## amorphous SiO₂ surface with an OH density of 4.1 nm⁻², reaction O-H* + Y(MeCp)3 → O-Y(MeCp)2* + MeCpH (Y(MeCp)3 = tris(methylcyclopentadienyl)yttrium), 1.45 nm² supercell, gas pressure 10 Pa
transition-state theory on HSE06-D3(BJ)//r2SCAN+rVV10 results
remark: r2SCAN+rVV10 missed its lab check on sticking probabilities; one patch of a glass that a learned potential made; the slab has a lower form
Arrhenius activation energy of the reaction from the adsorbed state at 250 °C: 0.44 eV
lg(k/s⁻¹) for the reaction starting from the adsorbed state, 250 °C: 8.6
lg(k_rev/s⁻¹), T = 250 °C: 4.4
log10 γ (γ = reaction probability per collision) at 250 °C: 0.0

## bare W(110), reaction [C3H2N2]H* + MoCl5 → [C3H2N2]MoCl4* + HCl at a full inhibitor layer of imidazole (bound by imidazole → C3H3N2* + ½ H2; 6.1 per nm²), 1.48 nm² cell, gas at 10 Pa
transition-state theory on optB88-vdW//r2SCAN+rVV10 results
remark: not checked against measurements; each molecule is taken to wait as the bound ion; from a constrained structure, not a true saddle; the adsorbed precursor is ionized, so this holds only at about one per cell; with estimated vibrations
Arrhenius activation energy of the reaction from the adsorbed state at 400 °C: 2.43 eV
lg(k/s⁻¹) for the reaction starting from the adsorbed state, 400 °C: -6.8

## hydroxylated m-HfO₂(1̄11) (2.3 terminal OH/nm², 2.3 bridging OH/nm²), reaction O-H* + Ru(EtCp)2 → O-Ru(EtCp)* + EtCpH (Ru(EtCp)2 = bis(ethylcyclopentadienyl)ruthenium) at a full inhibitor layer of (dimethylamino)trimethylsilane (bound by SiMe3(NMe2) + H* → SiC3H9* + C2H7N; 3.1 per nm²), less one molecule per cell,, 1.31 nm² supercell, gas pressure 10 Pa
transition-state theory on ωB97M-V//r2SCAN+rVV10 results
remark: not checked against measurements; the reference layer relaxed to a lower form; with estimated vibrations
Arrhenius activation energy of the reaction from the adsorbed state at 250 °C: 2.35 eV
lg(k/s⁻¹) for the reaction starting from the adsorbed state, 250 °C: -9.5
log10 γ (γ = reaction probability per collision) at 250 °C: -21.5

## bare (100) face of TiN, reaction [C6H4N3]* + Mo(CO)6 → [C6H4N3]Mo(CO)5* + CO at a full inhibitor layer of benzotriazole (bound by benzotriazole → C6H4N3* + ½ H2; 5.0 per nm²), 1.78 nm² supercell, gas pressure 10 Pa
transition-state theory on optB88-vdW//r2SCAN+rVV10 results
remark: not checked against measurements; from a constrained structure, not a true saddle; with estimated vibrations
Arrhenius activation energy of the reaction from the adsorbed state at 250 °C: 6.58 eV
lg(k/s⁻¹) for the reaction starting from the adsorbed state, 250 °C: -52.8
log10 γ (γ = reaction probability per collision) at 250 °C: -65.4

## bare ruthenium(0001), reaction Si(OH)(OtBu)3 → C12H27O4Si* + H* (by O-H scission; Si(OH)(OtBu)3 = tris(tert-butoxy)(hydroxy)silane) at a full inhibitor layer of butanethiol (bound by BuSH → C4H9S* + ½ H2; 5.7 per nm²), less one molecule per cell,, 1.57 nm² supercell, gas pressure 10 Pa
transition-state theory on rev-vdW-DF2//r2SCAN+rVV10 results
remark: not checked against measurements; a structure isn't fully relaxed; a surface atom is drawn up, over an unknown barrier; from a constrained structure, not a true saddle; the inhibitors move aside, over an unknown barrier; with estimated vibrations
Arrhenius activation energy of the reaction from the adsorbed state at 250 °C: 6.22 eV
lg(k/s⁻¹) for the reaction starting from the adsorbed state, 250 °C: -46.5
log10 γ (γ = reaction probability per collision) at 250 °C: -60.9